DFT results

amorphous Ga-Zn-O with Ga:Zn = 2:1, O atom (of a hydroxyl; neighbours Ga at 1.87 Å (which has 5 O), Ga at 1.98 Å (5 O); H at 0.980 Å; 0.98 Å from the defect) at interstitial H (charge +1; as a hydroxyl; nearest metals Ga at 2.4 Å, Zn at 2.5 Å, Ga at 2.6 Å, Ga at 3.0 Å and Ga at 3.1 Å), 1 eV line broadening, absolute energy scale set by the measured peak of ZnO
functional: r2SCAN with a full core hole
remark: not checked against measurements; a learned potential made the glass
σ_peak (O K-edge absorption, 1st of 4 peaks): 0.94 Mb
oxygen K-edge photoabsorption cross section at peak 2 of 4: 0.94 Mb
O K-edge XAS peak height (absolute cross section, 3rd of 4 peaks): 1.57 Mb
oxygen K-edge X-ray absorption cross section at peak 4 of 4: 0.47 Mb

amorphous In-Ga-O with In:Ga = 3:1, O atom (neighbours Ga at 1.93 Å (which has 4 O), In at 2.13 Å (5 O), In at 2.27 Å (6 O), In at 2.29 Å (6 O)), defect-free, melt-quenched sample 5, broadened by 1 eV, energy scale aligned to the experimental peak of ZnO
functional: r2SCAN with half a core hole
remark: not checked against measurements; a learned potential made the glass
σ_peak (O K-edge absorption, 1st of 2 peaks): 1.22 Mb
oxygen K-edge photoabsorption cross section at peak 2 of 2: 1.20 Mb

amorphous In-Zn-O with In:Zn = 1:2, O atom (neighbours Zn at 1.92 Å (which has 4 O), Zn at 1.96 Å (4 O), In at 2.05 Å (5 O), In at 2.40 Å (6 O)), defect-free, melt-quenched sample 7, broadened by 1 eV, energy scale aligned to the experimental peak of ZnO
functional: r2SCAN with a full core hole
remark: not checked against measurements; a learned potential made the glass
σ_peak (O K-edge absorption, 1st of 3 peaks): 0.94 Mb
oxygen K-edge photoabsorption cross section at peak 2 of 3: 0.80 Mb
O K-edge XAS peak height (absolute cross section, 3rd of 3 peaks): 0.53 Mb

amorphous Ga-Zn-O with Ga:Zn = 1:5, O atom (neighbours Zn at 1.88 Å (which has 4 O), Zn at 1.90 Å (4 O), Ga at 1.98 Å (5 O)), defect-free, melt-quenched sample 6, broadened by 1 eV, energy scale aligned to the experimental peak of ZnO
functional: r2SCAN with a full core hole
remark: not checked against measurements; a learned potential made the glass
σ_peak (O K-edge absorption, 1st of 4 peaks): 0.81 Mb
oxygen K-edge photoabsorption cross section at peak 2 of 4: 1.02 Mb
O K-edge XAS peak height (absolute cross section, 3rd of 4 peaks): 0.38 Mb
oxygen K-edge X-ray absorption cross section at peak 4 of 4: 0.39 Mb

a-InGaZnO (In:Ga:Zn = 3:2:1), O atom (neighbours Ga at 1.80 Å (which has 4 O), In at 2.15 Å (6 O), In at 2.22 Å (6 O); 2.6 Å from the defect) at an O vacancy (charge 0; the missing O was bonded to 1 In, 2 Ga and 1 Zn; nearest metals Ga at 1.8 Å, In at 1.8 Å, Zn at 2.5 Å, Ga at 2.5 Å and Ga at 3.5 Å), 1 eV line broadening, absolute energy scale set by the measured peak of ZnO
functional: LAK with a full core hole on r2SCAN geometries
remark: not checked against measurements; a learned potential made the glass
σ_peak (O K-edge absorption, 1st of 3 peaks): 1.10 Mb
oxygen K-edge photoabsorption cross section at peak 2 of 3: 0.92 Mb
O K-edge XAS peak height (absolute cross section, 3rd of 3 peaks): 0.41 Mb

amorphous In-Ga-O with In:Ga = 1:2, O atom (neighbours Ga at 1.86 Å (which has 5 O), Ga at 1.90 Å (5 O), In at 2.09 Å (5 O)), defect-free, melt-quenched sample 8, broadened by 1 eV, energy scale aligned to the experimental peak of ZnO
functional: r2SCAN with a full core hole
remark: not checked against measurements; a learned potential made the glass
σ_peak (O K-edge absorption, 1st of 4 peaks): 1.14 Mb
oxygen K-edge photoabsorption cross section at peak 2 of 4: 0.80 Mb
O K-edge XAS peak height (absolute cross section, 3rd of 4 peaks): 0.73 Mb
oxygen K-edge X-ray absorption cross section at peak 4 of 4: 0.51 Mb

a-InGaZnO (In:Ga:Zn = 1:4:1), O atom (of a hydroxyl; neighbours Ga at 1.85 Å (which has 4 O), In at 2.11 Å (5 O); H at 1.020 Å; 1.02 Å from the defect) at interstitial H (charge +1; as a hydroxyl; nearest metals In at 2.4 Å, Ga at 2.5 Å, Ga at 2.6 Å, Ga at 2.8 Å and Ga at 3.0 Å), 1 eV line broadening, absolute energy scale set by the measured peak of ZnO
functional: r2SCAN with a full core hole
remark: not checked against measurements; a learned potential made the glass
σ_peak (O K-edge absorption, 1st of 3 peaks): 0.97 Mb
oxygen K-edge photoabsorption cross section at peak 2 of 3: 1.60 Mb
O K-edge XAS peak height (absolute cross section, 3rd of 3 peaks): 0.67 Mb

a-InGaZnO (In:Ga:Zn = 1:3:6), O atom (neighbours Zn at 1.92 Å (which has 4 O), Zn at 1.94 Å (4 O), In at 2.02 Å (4 O)), defect-free, melt-quenched sample 7, broadened by 1 eV, energy scale aligned to the experimental peak of ZnO
functional: LAK with a full core hole on r2SCAN geometries
remark: not checked against measurements; a learned potential made the glass
σ_peak (O K-edge absorption, 1st of 3 peaks): 0.82 Mb
oxygen K-edge photoabsorption cross section at peak 2 of 3: 0.83 Mb
O K-edge XAS peak height (absolute cross section, 3rd of 3 peaks): 0.48 Mb

InGaZnO4 in a low-density amorphous state at 4.75 g/cm³, O atom (neighbours Zn at 1.89 Å (which has 4 O), Zn at 1.92 Å (4 O), In at 2.03 Å (6 O)), defect-free, melt-quenched sample 7, broadened by 1 eV, energy scale aligned to the experimental peak of ZnO
functional: r2SCAN with a full core hole
remark: not checked against measurements; a learned potential made the glass
σ_peak (O K-edge absorption, 1st of 2 peaks): 0.88 Mb
oxygen K-edge photoabsorption cross section at peak 2 of 2: 0.39 Mb

amorphous In-Zn-O with In:Zn = 1:5, O atom (of a hydroxyl; neighbours Zn at 1.99 Å (which has 4 O), Zn at 2.04 Å (4 O), Zn at 2.10 Å (5 O); H at 0.966 Å; 0.97 Å from the defect) at interstitial H (charge +1; as a hydroxyl; nearest metals Zn at 2.3 Å, Zn at 2.4 Å, Zn at 2.4 Å, Zn at 2.5 Å and Zn at 2.9 Å), 1 eV line broadening, absolute energy scale set by the measured peak of ZnO
functional: LAK with a full core hole on r2SCAN geometries
remark: not checked against measurements; a learned potential made the glass; includes a lasting rearrangement of the glass
σ_peak (O K-edge absorption, 1st of 5 peaks): 1.07 Mb
oxygen K-edge photoabsorption cross section at peak 2 of 5: 0.89 Mb
O K-edge XAS peak height (absolute cross section, 3rd of 5 peaks): 0.87 Mb
oxygen K-edge X-ray absorption cross section at peak 4 of 5: 0.60 Mb
oxygen K-edge X-ray absorption cross section at peak 5 of 5: 0.43 Mb

amorphous In-Zn-O with In:Zn = 2:1, O atom (neighbours Zn at 1.96 Å (which has 5 O), In at 2.07 Å (5 O), In at 2.25 Å (6 O), In at 2.30 Å (6 O)), defect-free, melt-quenched sample 5, broadened by 1 eV, energy scale aligned to the experimental peak of ZnO
functional: r2SCAN with a full core hole
remark: not checked against measurements; a learned potential made the glass
σ_peak (O K-edge absorption, 1st of 4 peaks): 0.93 Mb
oxygen K-edge photoabsorption cross section at peak 2 of 4: 0.71 Mb
O K-edge XAS peak height (absolute cross section, 3rd of 4 peaks): 0.41 Mb
oxygen K-edge X-ray absorption cross section at peak 4 of 4: 0.38 Mb

amorphous Ga-Zn-O with Ga:Zn = 1:2, O atom (neighbours Ga at 1.81 Å (which has 4 O), Ga at 1.83 Å (4 O), Zn at 1.99 Å (4 O)), defect-free, melt-quenched sample 1, broadened by 1 eV, energy scale aligned to the experimental peak of ZnO
functional: LAK with a full core hole on r2SCAN geometries
remark: not checked against measurements; a learned potential made the glass
σ_peak (O K-edge absorption, 1st of 3 peaks): 1.21 Mb
oxygen K-edge photoabsorption cross section at peak 2 of 3: 0.91 Mb
O K-edge XAS peak height (absolute cross section, 3rd of 3 peaks): 0.33 Mb

amorphous In-Ga-Zn oxide (In:Ga:Zn = 3:1:1), O atom (neighbours Zn at 1.93 Å (which has 4 O), In at 2.10 Å (5 O), In at 2.18 Å (6 O), In at 2.22 Å (6 O)), defect-free, quenched sample 5, 1 eV broadening, energy scale calibrated to ZnO's measured peak
functional: r2SCAN with a full core hole
remark: not checked against measurements; a learned potential made the glass
σ_peak (O K-edge absorption, 1st of 3 peaks): 1.11 Mb
oxygen K-edge photoabsorption cross section at peak 2 of 3: 0.80 Mb
O K-edge XAS peak height (absolute cross section, 3rd of 3 peaks): 0.78 Mb

a-InGaZnO (In:Ga:Zn = 1:3:2), O atom (neighbours Ga at 1.87 Å (which has 4 O), Zn at 2.02 Å (5 O), Zn at 2.04 Å (4 O)), defect-free, melt-quenched sample 7, broadened by 1 eV, energy scale aligned to the experimental peak of ZnO
functional: LAK with a full core hole on r2SCAN geometries
remark: not checked against measurements; a learned potential made the glass
σ_peak (O K-edge absorption, 1st of 6 peaks): 1.28 Mb
oxygen K-edge photoabsorption cross section at peak 2 of 6: 0.69 Mb
O K-edge XAS peak height (absolute cross section, 3rd of 6 peaks): 0.57 Mb
oxygen K-edge X-ray absorption cross section at peak 4 of 6: 0.54 Mb
oxygen K-edge X-ray absorption cross section at peak 5 of 6: 0.44 Mb
oxygen K-edge X-ray absorption cross section at peak 6 of 6: 0.44 Mb

a-InGaZnO (In:Ga:Zn = 2:1:2), O atom (of a hydroxyl; neighbours Zn at 2.07 Å (which has 4 O), In at 2.27 Å (6 O), In at 2.37 Å (6 O); H at 0.970 Å; 0.97 Å from the defect) at interstitial H (charge +1; as a hydroxyl; nearest metals Zn at 2.4 Å, In at 2.7 Å, In at 2.7 Å, In at 2.8 Å and Zn at 2.9 Å), 1 eV line broadening, absolute energy scale set by the measured peak of ZnO
functional: LAK with a full core hole on r2SCAN geometries
remark: not checked against measurements; a learned potential made the glass
σ_peak (O K-edge absorption, 1st of 2 peaks): 1.37 Mb
oxygen K-edge photoabsorption cross section at peak 2 of 2: 0.78 Mb

a-InGaZnO (In:Ga:Zn = 2:1:3), O atom (neighbours Zn at 2.02 Å (which has 4 O), Zn at 2.04 Å (4 O), In at 2.12 Å (5 O), Zn at 2.21 Å (5 O); 2.69 Å from the defect) at an O vacancy (charge +2; the missing O was bonded to 2 In and 1 Zn; nearest metals Zn at 2.1 Å, In at 2.2 Å, In at 2.3 Å, In at 3.3 Å and Zn at 3.5 Å), 1 eV line broadening, absolute energy scale set by the measured peak of ZnO
functional: r2SCAN with half a core hole
remark: not checked against measurements; a learned potential made the glass
σ_peak (O K-edge absorption, 1st of 2 peaks): 1.16 Mb
oxygen K-edge photoabsorption cross section at peak 2 of 2: 0.71 Mb

a-InGaZnO (In:Ga:Zn = 2:1:1), O atom (of a hydroxyl; neighbours Ga at 1.98 Å (which has 5 O), In at 2.32 Å (5 O), In at 2.34 Å (5 O); H at 0.986 Å; 0.99 Å from the defect) at interstitial H (charge +1; as a hydroxyl; nearest metals Ga at 2.4 Å, In at 2.7 Å, In at 2.8 Å, Ga at 2.9 Å and Zn at 3.0 Å), 1 eV line broadening, absolute energy scale set by the measured peak of ZnO
functional: r2SCAN with a full core hole
remark: not checked against measurements; a learned potential made the glass
σ_peak (O K-edge absorption, 1st of 4 peaks): 0.70 Mb
oxygen K-edge photoabsorption cross section at peak 2 of 4: 1.26 Mb
O K-edge XAS peak height (absolute cross section, 3rd of 4 peaks): 1.51 Mb
oxygen K-edge X-ray absorption cross section at peak 4 of 4: 0.36 Mb

amorphous Ga-Zn-O with Ga:Zn = 1:1, mean spectrum of 64 random O atoms, 1 eV-broadened spectrum of the pristine material, energy-calibrated to the exp. ZnO peak
functional: r2SCAN with half a core hole
remark: not checked against measurements; a learned potential made the glass
O K-edge XAS cross section at the maximum of the sole peak: 1.08 Mb

amorphous In-Ga-O with In:Ga = 2:1, O atom (of a hydroxyl; neighbours In at 2.26 Å (which has 6 O), In at 2.32 Å (6 O); H at 0.973 Å; 0.97 Å from the defect) at interstitial H (charge +1; as a hydroxyl; nearest metals In at 2.5 Å, Ga at 2.6 Å, In at 2.6 Å, Ga at 2.8 Å and In at 2.8 Å), 1 eV line broadening, absolute energy scale set by the measured peak of ZnO
functional: LAK with a full core hole on r2SCAN geometries
remark: not checked against measurements; a learned potential made the glass
σ_peak (O K-edge absorption, 1st of 2 peaks): 1.29 Mb
oxygen K-edge photoabsorption cross section at peak 2 of 2: 0.88 Mb

a-InGaZnO (In:Ga:Zn = 2:3:1), O atom (neighbours Ga at 1.98 Å (which has 5 O), Zn at 2.04 Å (4 O), In at 2.11 Å (5 O), Ga at 2.21 Å (5 O)), defect-free quenched model 7 in its rearranged, lower-energy state, convolved with a 1 eV broadening function, energy axis calibrated on the observed ZnO peak
functional: r2SCAN with half a core hole
remark: not checked against measurements; a learned potential made the glass
σ_peak (O K-edge absorption, 1st of 3 peaks): 1.13 Mb
oxygen K-edge photoabsorption cross section at peak 2 of 3: 0.93 Mb
O K-edge XAS peak height (absolute cross section, 3rd of 3 peaks): 1.20 Mb